[HSE06] HgZn2CdSSe3 (Cm): calculated smallest direct gap = 1.310 eV
[QSGW] KRbCa2AsSb (P4mm): calculated smallest direct gap = 2.655 eV